Calculated properties

| Formula | Case | Method | Remark | Result |
|---|---|---|---|---|
| Rh (001) deposited on Y₂Si₂O₇ (110) | - | r2SCAN+rVV10 with HSE06 band edges | - | electron Schottky barrier 2.86 eV |
| β-(InₓGa₁₋ₓ)₂O₃ (x = 0.125)/β-(AlₓGa₁₋ₓ)₂O₃ (x = 0.125) heterojunction on β-Ga₂O₃(001) | - | a dielectric-dependent hybrid + spin-orbit coupling | this method failed a lab check: barrier for holes | barrier height for holes going from β-In₀.₂₅Ga₁.₇₅O₃ to β-Al₀.₂₅Ga₁.₇₅O₃ 0.007 eV |
| half-Heusler YPtSb (110) covered by trigonal HfSe₂ (0001) | - | r2SCAN+rVV10 with HSE06 band edges | - | barrier height for holes going from HfSe₂ to YPtSb -1.00 eV; barrier height for electrons going from YPtSb to HfSe₂ -0.65 eV |
| film of orthorhombic LaOS (201) on chalcopyrite MgGeAs₂ (001) | - | r2SCAN+rVV10 | - | interface separation energy 1.01 J m⁻²; minimum distance across the interface d_min 1.83 Å; interface dipole barrier -1.24 eV |
| Pm-3m NiAl(110) on Fm-3m Tl2PtCl6(110) | - | r2SCAN+rVV10 | - | minimum distance across the interface d_min 2.33 Å; interface dipole barrier -1.10 eV |
| film of rock-salt LuN (100) on trigonal La₂O₃ (0001) | - | r2SCAN+rVV10 | - | interface separation energy 1.35 J m⁻²; minimum distance across the interface d_min 2.24 Å; interface dipole barrier 0.46 eV |
| film of tetragonal HfH₂ (101) on MAX-phase Ti₂AlN (0001) | - | r2SCAN+rVV10 | - | interface separation energy 3.59 J m⁻²; minimum distance across the interface d_min 1.95 Å; contact potential difference (CPD) -1.11 eV |
| film of cubic Ir (111) on wurtzite-derived Zn₂PN₃ (100) | - | r2SCAN+rVV10 | this method failed a lab check: work of separation | interface separation energy 2.32 J m⁻² |
| monolayer HfSe2 on Ag(111) | - | r2SCAN+rVV10 with HSE06 band edges | this method failed a lab check: a barrier's change between two contacts, against spectra | electron Schottky barrier 0.171 eV; hole Schottky barrier 0.965 eV |
| film of tetragonal HfO₂ (001) (distorted by relaxation) on cubic ZrN (100) | - | r2SCAN+rVV10 | this method missed its lab check | out-of-plane high-frequency dielectric constant of the film 4.62 |
| LaZn on 4H-SiC(0001) | - | r2SCAN | - | interface energy E_int 1.42 J m⁻² |
| film of cubic GaSb (110) on tetragonal AlInAs₂ (100) [zincblende (110)] | - | r2SCAN+rVV10 | - | interface separation work (W_sep) 1.58 J m⁻²; closest atomic contact across the interface 2.45 Å; interface dipole potential step -0.09 eV |
| Ge/AlₓGa₁₋ₓAs (x = 0.0625) heterojunction on Zn₀.₆₂₅Mg₀.₃₇₅Se(110) | - | HSE06 + spin-orbit coupling | this method failed a lab check: barrier for electrons | barrier height for electrons going from Ge to Al₀.₀₆₂₅Ga₀.₉₃₇₅As 0.049 eV |
| cubic BP (110) covered by cubic GaN (110) | - | r2SCAN+rVV10 with HSE06 band edges | - | barrier height for holes going from GaN to BP -1.97 eV |
| Au(001)/GaAs(001) interface with C on the As site | areal density 1.56 × 10¹⁴ cm⁻² | HSE06 | an idealized interface; the same calculation in r2SCAN failed its lab check on Si and Ge | bulk-to-interface segregation energy ΔE_seg (GaAs bulk reference) -0.65 eV |
| film of bcc Cs (111) on α-Cr₂O₃ (0001) | - | r2SCAN+rVV10 | - | minimum distance across the interface d_min 2.73 Å; interface dipole barrier -0.48 eV |
| hexagonal CdS (112̄0) covered by cubic CsPbF₃ (110) | - | r2SCAN+rVV10 with HSE06 band edges | - | barrier height for holes going from CsPbF₃ to CdS 0.31 eV |
| film of NbPt₂ on α-Ga₂O₃ (0001) | - | r2SCAN | - | interface energy E_int 1.65 J m⁻² |
| La₀.₅Bi₀.₅Sc₀.₂₅Y₀.₇₅O₃/LaGaₓY₁₋ₓO₃ (x = 0.5) heterojunction on LaGa₀.₅Y₀.₅O₃(001) | - | a dielectric-dependent hybrid + spin-orbit coupling | - | barrier height for holes going from La₀.₅Bi₀.₅Sc₀.₂₅Y₀.₇₅O₃ to LaGa₀.₅Y₀.₅O₃ 0.377 eV; computed energy gap of La₀.₅Bi₀.₅Sc₀.₂₅Y₀.₇₅O₃ 4.091 eV; computed energy gap of LaGa₀.₅Y₀.₅O₃ 6.672 eV |
| TiN (001) deposited on Ti-ended Ti₅Si₃ (101̄1) | - | r2SCAN+rVV10 | - | work of interfacial separation per unit area 2.33 J m⁻²; work of adhesion (capped at twice the metal surface energy) 2.33 J m⁻²; Young contact angle θ_Y 72 °; interfacial distance 1.80 Å |
| film of tetragonal Bi₂O₂Se (103) on α-Ge₃N₄ (101̄0) | - | r2SCAN+rVV10 | - | interface separation energy 1.71 J m⁻²; minimum distance across the interface d_min 1.78 Å; interface dipole barrier -0.71 eV |
| film of L10 MnPt (001) on rock-salt MgO (100) | - | r2SCAN+rVV10 | this method failed a lab check: work of separation | interface separation energy 1.26 J m⁻² |
| 1L-BiOCl/NiSi₂ (111) interface | - | r2SCAN+rVV10 | - | unrelaxed W_sep 0.255 J m⁻²; interlayer distance 3.213 Å; work function Φ of the contact 4.608 eV; change in E_vac after adding the 2D layer -0.056 eV |
| tetragonal BAsO₄ (100) covered by SnSe (010) (Cmcm) | - | r2SCAN+rVV10 with HSE06 band edges | - | barrier height for holes going from SnSe to BAsO₄ 6.37 eV; barrier height for electrons going from BAsO₄ to SnSe 0.11 eV |
| In0.1875Al0.125Ga0.6875Sb/Al0.375Ga0.625Sb on GaSb(001) | - | HSE06 + spin-orbit coupling | - | barrier height for electrons going from In₀.₁₈₇₅Al₀.₁₂₅Ga₀.₆₈₇₅Sb to Al₀.₃₇₅Ga₀.₆₂₅Sb 0.273 eV; barrier height for holes going from In₀.₁₈₇₅Al₀.₁₂₅Ga₀.₆₈₇₅Sb to Al₀.₃₇₅Ga₀.₆₂₅Sb 0.175 eV; computed energy gap of In₀.₁₈₇₅Al₀.₁₂₅Ga₀.₆₈₇₅Sb 0.611 eV; computed energy gap of Al₀.₃₇₅Ga₀.₆₂₅Sb 1.058 eV |
| Se_Ge substitutional impurity at the NiGe(010)∥Ge(001) interface | areal density 1.55 × 10¹⁴ cm⁻² | r2SCAN | the Fermi level reaches a band edge; an idealized interface; this method failed its lab check | Schottky barrier height change for electrons relative to the clean interface 0.00 eV |
| film of VSb₂ on GaN (101̄0) | - | r2SCAN with HSE06 band edges | this method failed its lab check | electron Schottky barrier 0.74 eV; hole Schottky barrier 2.41 eV |
| film of orthorhombic Y₃Ge₄ (001) on 1T'-MoTe₂ (001) | - | r2SCAN+rVV10 | - | interface separation energy 0.85 J m⁻²; minimum distance across the interface d_min 2.96 Å; contact potential difference (CPD) -1.69 eV |
| SnS on MoS2 | - | r2SCAN+rVV10 with HSE06 band edges | - | barrier height for electrons going from MoS₂ to SnS 1.041 eV |
| film of TiAl on CdSe (101̄0) | - | r2SCAN with HSE06 band edges | this method failed a lab check: a barrier's change between two contacts on one III–V crystal; this method failed a lab check: a barrier's change between two nitrides or other such compounds on Si or Ge | electron Schottky barrier -0.20 eV; hole Schottky barrier 1.61 eV |
| trigonal Te (101̄0) covered by hexagonal MoSe₂ (0001) | - | r2SCAN+rVV10 with HSE06 band edges | - | barrier height for holes going from MoSe₂ to Te -0.74 eV; barrier height for electrons going from Te to MoSe₂ 0.25 eV |
| ZrO₂ covered by Tc₃Ni | - | r2SCAN with HSE06 band edges | a learned potential made the glass; doubtful | hole Schottky barrier 3.646 eV |